Computed values

initially bare Cu(111), after adsorbing 18.2 Br per nm², 0.66 nm² cell by r2SCAN+rVV10 (remark: a lower structure may exist; a rebuilt layer, which a real surface needn't reach; from a provisional projection) → mean ICOHP of the intact back bonds to Cu after the modification (lifted surface Cu bonded to 3 Br of the added atoms) -0.39 eV